With rVV10, we obtain for PbAt2 (space group P63mc) an atomic volume of 45.1 Å³ per atom.
With DFT (r2SCAN), we obtain for ordered Cd0.5Zn0.5Se (space group Pmc2_1) an atomic volume of 25.6 Å³ per atom.
Calculations on ordered InP0.5As0.5 (space group P3m1) ((0001) biaxial strain, ε = +2.4%) with OFR2 yield an atomic volume of 27.6 Å³ per atom.
With SOGGA11, we obtain for GaAu2Sr (space group R-3m) an atomic volume of 25.2 Å³ per atom.